Computed values

| Compound | Case | Theory | Remark | Arrhenius activation energy of molecular desorption (400 °C) [eV] | Log10 of the rate constant of molecular desorption in s⁻¹ (250 °C) | Log10 of the rate constant of molecular desorption in s⁻¹ (400 °C) | Log10 of the rate constant of molecular desorption in s⁻¹ (550 °C) |
|---|---|---|---|---|---|---|---|
| bare W(110) | MoCl5 adsorbed on a full inhibitor layer of phenol (bound by phenol → C6H5O* + ½ H2; 2.7 per nm²), 1.48 nm² cell | transition-state theory on rev-vdW-DF2//r2SCAN+rVV10 | not checked against measurements; with estimated vibrations | 1.58 | 3.4 | 6.8 | 9.0 |